DFT-r2SCAN gives tetragonal ordered Hg₀.₅Zn₀.₅I₂ [P4̄m2] a r2SCAN-calculated average conduction-band effective mass parallel to the layers of 0.29 m_e.